Computed values

HSE06 ΔSCF on r2SCAN+rVV10 geometries predicts that a C atom (bonded to 2 H, C and Al; C-C 1.54 Å, C-Al 1.95 Å) of intact adsorbed AlEt2Cl on α-cristobalite SiO2(101) with 4.9 Q³ silanols/nm² (coverage 0.61 per nm²) (remark: its lab check passed, but had no case like this) has a C 1s core ionization energy (relative to the vacuum level of the surface with no adsorbate, calibrated using one experimental peak) of 288.73 eV.
B3LYP-D4/C-PCM with 12 explicit outer waters predicts that the aqueous species Fe(C2H7NO)2(H2O)2²⁺ (octahedral, quintet, ligand bound by 2 alcohol OH and 2 amine N, protonated at coordinated alcohol O ×2; ligand, in any protonation state: ethanolamine) has an average Fe–N(amine) bond length of 2.187 Å, a mean Fe–OH(alcohol) bond length of 2.229 Å, a mean Fe–O(H2O) bond length of 2.151 Å, a H-bond count with outer waters (solute as donor) of 7 and a count of accepted hydrogen bonds from outer-sphere water of 3.
optB88-vdW//rev-vdW-DF2 gives CCCHCC adsorbed on Al/Cu-terminated θ-CuAl2(101) (remark: the same calculation in rev-vdW-DF2 missed its lab check) a formation energy relative to CH4(g) and H2(g) of 8.35 eV.
BEEF-vdW on rev-vdW-DF2 geometries gives an ordered monolayer of the alkyne C12H5F17 (R-C≡CH → RCC* + ½ H2, R = 1H,1H,2H,2H-perfluorodecyl) on pristine (111) facet of Ir (remark: this kind of calculation missed its lab check) a SAM packing density with the lowest energy per adsorbate (2.24 vs 2.62 vs 3.14) of 2.62 molecules/nm².